3C-SiC(110) contacted by MoIr3 | r2SCAN meta-GGA | interface energy: 2.11 J/m²
CaGe on In2AsP(110) | r2SCAN meta-GGA | interface energy: -0.36 J/m²